DFT results

With AM05, we obtain for an O atom occupying a N lattice site (site 2 of 6) in In3GaAl2N6 (P1, triclinic) (1-in-12 replacement) (remark: doubtful: it includes the strain energy of another functional's geometry) a substitutional energy of -1.7 eV.
With SevenNet-l3i5 (machine-learned potential), we obtain for W substituting for Mo in TaMoS2Te2 (P-6m2) (1 in 4) (remark: doubtful: it includes the strain energy of another functional's geometry) a substitutional energy of 0.1 eV.
Calculations on a vanadium atom occupying a Ru lattice site in Sr2RuSnO6 (I4/m, tetragonal) (1-in-4 replacement) with PBEsol yield a substitutional energy of -4.8 eV.
Calculations on a Zn atom occupying an In lattice site in InGa3Se2S2 (P3m1, trigonal) (1-in-4 replacement) with PBE+D3(BJ) yield a substitutional energy of 0.5 eV.